crystal & symmetry & system & theory & remark & result \\
\hline
Ti$_{2}$Cl$_{3}$Br$_{3}$ & R3 & sheet, 2 ML & optB88-vdW & doubtful & work function 5.37 eV \\
Co$_{2}$La$_{2}$O$_{3}$Se$_{2}$(100) & I4/mmm & 4.0 Å slab & HSEsol & not the ground state & maximum spin magnetic moment on a single atom 2.270 μB \\
cadmium sulfide (CdS) & - & (110) film, ca. 10 Å thick, outermost sulfur exchanged for tellurium & PBEsol & - & VBM depth below vacuum 4.94 eV \\
zinc-blende aluminum phosphide(110) & - & 7.7 Å slab & r2SCAN & - & VBM depth below vacuum 6.03 eV \\
SnGe(100) & Fmmm & 5.5 Å slab & PBE & - & work function 4.01 eV \\
AlScYN$_{3}$ & P3m1 & - & HSE06 & - & calculated lowest direct bandgap 2.583 eV \\
PdZnAl & - & (110) film, about 8 Å thick, with Hg for the outermost Zn & PBEsol & - & DOS near E$_{F}$ (about ±0.2 eV) 0.456 states/eV per atom \\
ytterbium telluride (YbTe) & - & (001) film, ca. 12 Å thick, outermost ytterbium exchanged for cadmium & PBEsol & doubtful & DOS near E$_{F}$ (about ±0.2 eV) 4.702 states/eV per atom \\